r²SCAN+rVV10 run on AuCoS2 (space group P63/mmc) (remark: doubtful: it includes the strain energy of another functional's geometry) finished: formation energy per atom = -0.50 eV per atom